DFT results

amorphous indium-gallium oxide (1:5 In:Ga), Ga atom (neighbours O at 1.84, 1.85 and 1.89 Å; H at 1.57 Å; nearest metal Ga at 2.95 Å; 1.57 Å from the defect) at an O vacancy holding one H (charge -1; as H on metal; the missing O was bonded to 3 Ga; nearest metals Ga at 1.4 Å, Ga at 1.9 Å, Ga at 2.0 Å, Ga at 3.2 Å and Ga at 3.5 Å) by DFT-r2SCAN (remark: not checked against measurements; a learned potential made the glass; metals trap two of the electrons, and in HSE06 such forms are almost never as stable as charge +1; without the cell's charged background, about 0.2 eV higher per unit of positive charge; with the core hole its sign may differ) -> initial-state chemical shift of the Ga 1s binding energy from its mean in the defect-free film -0.22 eV, initial-state contribution to the Ga 1s binding energy shift, referenced to the same atom with no defect present -0.13 eV
Ga2O3 in the amorphous phase, Ga atom (bonded to 5 O; 2.85 Å from the defect) at interstitial H (charge -1; as H on metal; nearest metals Ga at 1.6 Å, Ga at 2.8 Å, Ga at 2.9 Å, Ga at 3.0 Å and Ga at 3.2 Å) by DFT-r2SCAN (remark: not checked against measurements; a learned potential made the glass; usually not the lowest form at this charge; without the cell's charged background, about 0.2 eV higher per unit of positive charge; with the core hole its sign may differ) -> initial-state chemical shift of the Ga 1s binding energy from its mean in the defect-free film -0.09 eV, initial-state contribution to the Ga 1s binding energy shift, referenced to the same atom with no defect present -0.32 eV
amorphous indium-gallium oxide (1:1 In:Ga), Ga atom (neighbours O at 1.86, 1.87, 2.00 and 2.03 Å; H at 1.65 Å; nearest metal In at 3.05 Å; 1.65 Å from the defect) at an O vacancy holding one H (charge +1; as H on metal; the missing O was bonded to 1 In and 2 Ga; nearest metals Ga at 1.9 Å, In at 2.2 Å, Ga at 2.4 Å, Ga at 2.9 Å and Ga at 3.5 Å) by DFT-r2SCAN (remark: not checked against measurements; a learned potential made the glass; without the cell's charged background, about 0.2 eV higher per unit of positive charge; with the core hole its sign may differ) -> initial-state chemical shift of the Ga 1s binding energy from its mean in the defect-free film 0.35 eV, initial-state contribution to the Ga 1s binding energy shift, referenced to the same atom with no defect present 0.43 eV
amorphous In-Ga-Zn-O (In:Ga:Zn = 3:2:1), Ga atom (bonded to 4 O; 2.70 Å from the defect) at interstitial H (charge -1; as a hydroxyl; nearest metals Ga at 2.3 Å, Ga at 2.6 Å, Zn at 2.6 Å, Ga at 2.7 Å and In at 2.9 Å) by DFT-r2SCAN (remark: not checked against measurements; a learned potential made the glass; it may ionize in a larger cell; metals trap two of the electrons, and in HSE06 such forms are almost never as stable as charge +1; without the cell's charged background, about 0.2 eV higher per unit of positive charge; with the core hole its sign may differ) -> initial-state chemical shift of the Ga 1s binding energy from its mean in the defect-free film 0.27 eV, initial-state contribution to the Ga 1s binding energy shift, referenced to the same atom with no defect present 0.05 eV
amorphous In-Ga-Zn oxide (In:Ga:Zn = 2:1:2), Ga atom (bonded to 4 O; 3.94 Å from the defect) at an O vacancy holding one H (charge -1; as H on metal; the missing O was bonded to 2 In and 2 Zn; nearest metals In at 2.0 Å, Zn at 2.0 Å, In at 2.1 Å, Zn at 2.3 Å and Ga at 3.4 Å) by DFT-r2SCAN (remark: not checked against measurements; a learned potential made the glass; it may ionize in a larger cell; metals trap two of the electrons, and in HSE06 such forms are almost never as stable as charge +1; without the cell's charged background, about 0.2 eV higher per unit of positive charge; with the core hole its sign may differ) -> initial-state chemical shift of the Ga 1s binding energy from its mean in the defect-free film 0.05 eV, initial-state contribution to the Ga 1s binding energy shift, referenced to the same atom with no defect present 0.13 eV
amorphous gallium-zinc oxide (5:1 Ga:Zn), Ga atom (with a share of the trapped electrons; neighbours O at 1.88, 1.92 and 1.95 Å; nearest metal Ga at 2.49 Å; 4.66 Å from the defect) at interstitial H (charge -1; as a hydroxyl; nearest metals Ga at 2.4 Å, Ga at 2.5 Å, Ga at 2.6 Å, Ga at 2.6 Å and Ga at 2.9 Å) by DFT-r2SCAN (remark: not checked against measurements; a learned potential made the glass; metals trap two of the electrons; includes a lasting rearrangement of the glass; without the cell's charged background, about 0.2 eV higher per unit of positive charge; with the core hole its sign may differ) -> initial-state chemical shift of the Ga 1s binding energy from its mean in the defect-free film 0.23 eV, initial-state contribution to the Ga 1s binding energy shift, referenced to the same atom with no defect present -0.29 eV
amorphous In-Ga-Zn-O (In:Ga:Zn = 1:2:1), Ga atom (neighbours O at 1.87, 1.88, 2.12 and 2.16 Å; H at 1.59 Å; nearest metal Zn at 3.00 Å; 1.59 Å from the defect) at an O vacancy holding one H (charge +1; as H on metal; the missing O was bonded to 1 In and 2 Ga; nearest metals Ga at 1.8 Å, In at 2.3 Å, Zn at 2.8 Å, Zn at 2.8 Å and Zn at 3.1 Å) by DFT-r2SCAN (remark: not checked against measurements; a learned potential made the glass; without the cell's charged background, about 0.2 eV higher per unit of positive charge; with the core hole its sign may differ) -> initial-state chemical shift of the Ga 1s binding energy from its mean in the defect-free film 0.14 eV, initial-state contribution to the Ga 1s binding energy shift, referenced to the same atom with no defect present 0.05 eV
amorphous gallium-zinc oxide (2:1 Ga:Zn), Ga atom (bonded to 4 O; 3.98 Å from the defect) at interstitial H (charge -1; as a hydroxyl; nearest metals Ga at 2.4 Å, Ga at 2.4 Å, Ga at 2.6 Å, Ga at 2.9 Å and Ga at 3.0 Å) by DFT-r2SCAN (remark: not checked against measurements; a learned potential made the glass; metals trap two of the electrons; includes a lasting rearrangement of the glass; without the cell's charged background, about 0.2 eV higher per unit of positive charge; with the core hole its sign may differ) -> initial-state chemical shift of the Ga 1s binding energy from its mean in the defect-free film -0.05 eV, initial-state contribution to the Ga 1s binding energy shift, referenced to the same atom with no defect present -0.08 eV
amorphous In-Ga-Zn-O (In:Ga:Zn = 1:4:1), Ga atom (bonded to 4 O; 3.11 Å from the defect) at interstitial H (charge -1; as H on metal; nearest metals Ga at 1.6 Å, Ga at 1.6 Å, Ga at 2.5 Å, Ga at 3.1 Å and Ga at 3.3 Å) by DFT-r2SCAN (remark: not checked against measurements; a learned potential made the glass; usually not the lowest form at this charge; includes a lasting rearrangement of the glass; without the cell's charged background, about 0.2 eV higher per unit of positive charge; with the core hole its sign may differ) -> initial-state chemical shift of the Ga 1s binding energy from its mean in the defect-free film 0.32 eV, initial-state contribution to the Ga 1s binding energy shift, referenced to the same atom with no defect present -0.37 eV
non-crystalline InGaZnO4 formed by cooling at 3 kelvin per picosecond, Ga atom (bonded to 4 O; to 5 O without the defect; 3.20 Å from the defect) at an O vacancy holding one H (charge -1; as H on metal; the missing O was bonded to 1 In, 1 Ga and 2 Zn; nearest metals Zn at 1.3 Å, Ga at 1.9 Å, Zn at 1.9 Å, In at 2.6 Å and Ga at 3.2 Å) by DFT-r2SCAN (remark: not checked against measurements; a learned potential made the glass; it may ionize in a larger cell; metals trap two of the electrons, and in HSE06 such forms are almost never as stable as charge +1; without the cell's charged background, about 0.2 eV higher per unit of positive charge; with the core hole its sign may differ) -> initial-state chemical shift of the Ga 1s binding energy from its mean in the defect-free film -0.01 eV, initial-state contribution to the Ga 1s binding energy shift, referenced to the same atom with no defect present -0.04 eV
amorphous In-Ga-Zn-O (In:Ga:Zn = 2:3:1), Ga atom (bonded to 4 O; to 5 O without the defect; 3.86 Å from the defect) at interstitial H (charge -1; as a hydroxyl; nearest metals Ga at 2.3 Å, Ga at 2.3 Å, Ga at 2.7 Å, In at 2.8 Å and In at 2.9 Å) by DFT-r2SCAN (remark: not checked against measurements; a learned potential made the glass; metals trap two of the electrons, and in HSE06 such forms are almost never as stable as charge +1; without the cell's charged background, about 0.2 eV higher per unit of positive charge; with the core hole its sign may differ) -> initial-state chemical shift of the Ga 1s binding energy from its mean in the defect-free film 0.22 eV, initial-state contribution to the Ga 1s binding energy shift, referenced to the same atom with no defect present -0.19 eV
amorphous In-Ga-Zn-O (In:Ga:Zn = 1:3:2), Ga atom (bonded to 4 O; 3.61 Å from the defect) at an O vacancy holding one H (charge -1; as H on metal; the missing O was bonded to 2 Ga and 2 Zn; nearest metals Ga at 1.8 Å, Zn at 2.2 Å, Ga at 2.4 Å, Zn at 3.3 Å and Ga at 3.6 Å) by DFT-r2SCAN (remark: not checked against measurements; a learned potential made the glass; metals trap two of the electrons, and in HSE06 such forms are almost never as stable as charge +1; without the cell's charged background, about 0.2 eV higher per unit of positive charge; with the core hole its sign may differ) -> initial-state chemical shift of the Ga 1s binding energy from its mean in the defect-free film 0.11 eV, initial-state contribution to the Ga 1s binding energy shift, referenced to the same atom with no defect present 0.20 eV
amorphous gallium-zinc oxide (1:1 Ga:Zn), Ga atom (bonded to 4 O; 3.67 Å from the defect) at interstitial H (charge -1; as a hydroxyl; nearest metals Ga at 2.5 Å, Ga at 2.6 Å, Zn at 2.6 Å, Zn at 2.9 Å and Zn at 3.4 Å) by DFT-r2SCAN (remark: not checked against measurements; a learned potential made the glass; metals trap two of the electrons; includes a lasting rearrangement of the glass; without the cell's charged background, about 0.2 eV higher per unit of positive charge; with the core hole its sign may differ) -> initial-state chemical shift of the Ga 1s binding energy from its mean in the defect-free film -0.31 eV, initial-state contribution to the Ga 1s binding energy shift, referenced to the same atom with no defect present -0.03 eV
amorphous In-Ga oxide (In:Ga = 2:1), Ga atom (bonded to 4 O; 3.49 Å from the defect) at an O vacancy (charge 0; the missing O was bonded to 4 In; nearest metals In at 1.8 Å, In at 1.9 Å, In at 2.4 Å, In at 2.5 Å and Ga at 3.5 Å) by DFT-r2SCAN (remark: not checked against measurements; a learned potential made the glass; with the core hole its sign may differ) -> initial-state chemical shift of the Ga 1s binding energy from its mean in the defect-free film 0.46 eV, initial-state contribution to the Ga 1s binding energy shift, referenced to the same atom with no defect present 0.07 eV